hexagonal TaN (P-62m), Pt on the N site, rich limits from the elemental reference phases or the onset of spontaneous vacancy formation, neglecting secondary compound phases | DFT (r2SCAN) (remark: not checked against measurements; may not be converged with the cell's size) | solution energy of Pt under Ta-rich conditions, relative to bulk Pt: 5.25 eV | solution energy of Pt under N-rich conditions, relative to bulk Pt: 7.94 eV
Ta2AlC (P63/mmc), interstitial Sn | RPBE on r2SCAN geometries (remark: not checked against measurements; it pushes an atom of Al off its site) | E_sol(Sn) vs. bulk Sn: 2.85 eV
amorphous phase of LaAlO3, one He atom, lowest-energy solute site in one amorphous cell, centred 2.5 Å from the nearest atom of the solute-free host, minimum solute–host separation r(He–O) = 2.53 Å | rev-vdW-DF2 on r2SCAN+rVV10 geometries (remark: not checked against measurements; a learned potential made the glass) | binding energy of the dissolved species in the host (free gas as zero, negative if bound): 0.27 eV
amorphous phase of GeS2, one CO molecule, lowest-energy solute site in one amorphous cell, centred 2.98 Å from the nearest atom of the solute-free host, minimum solute–host separation r(C–Ge) = 2.40 Å | rev-vdW-DF2 on r2SCAN+rVV10 geometries (remark: not checked against measurements; a learned potential made the glass) | binding energy of the dissolved species in the host (free gas as zero, negative if bound): -0.26 eV
OsAl (Pm-3m), Li on Os's site | DFT (r2SCAN) (remark: not checked against measurements) | heat of solution of lithium (references: bulk Li and bulk Os): 0.39 eV
cubic PtAl2 (Fm-3m), I at a vacancy trap on the Pt sublattice, Pt vacancy creation plus I insertion beside 8 Al, chemical potentials set by I2 gas and pure platinum | RPBE on rescaled r2SCAN geometries (remark: not checked against measurements) | E_sol (no ZPE): 3.50 eV | solution energy including r2SCAN zero-point energy: 3.51 eV
trigonal Nb2N (P-31m), Au interstitial | PBEsol on r2SCAN geometries (remark: not checked against measurements; a lower, disordered structure isn't counted) | E_sol(Au) vs. bulk Au: 6.65 eV
cubic ZrC (Fm-3m), Mn on the C site | optB86b-vdW on r2SCAN geometries (remark: not checked against measurements) | defect formation energy of dissolved Mn, carbon chemical potential from diamond, Mn from its bulk: 5.88 eV
hexagonal Ti2AlN (P6_3/mmc), Cd on the Al site | optB86b-vdW on r2SCAN geometries (remark: not checked against measurements) | heat of solution of cadmium (references: bulk Cd and bulk Al): 0.91 eV
Ti_i in amorphous W64B20N16, atom relaxed after insertion at the largest voids, unweighted mean over sites | PBEsol on r2SCAN geometries (remark: not checked against measurements; a learned potential made the glass; the glass settled further at some sites) | E_sol vs. bulk Ti: -1.13 eV
MoC (P-6m2), Fe on C's site, rich limits set by the pure elements or spontaneous vacancies, ignoring other compounds | RPBE on r2SCAN geometries (remark: not checked against measurements) | solution energy of Fe under Mo-rich conditions, relative to bulk Fe: 4.05 eV | solution energy of Fe under C-rich conditions, relative to bulk Fe: 4.42 eV
cubic RuSi (Pm-3m), Cr interstitial | DFT (r2SCAN) (remark: not checked against measurements; it pushes an atom of Si off its site) | E_sol(Cr) vs. bulk Cr: 6.99 eV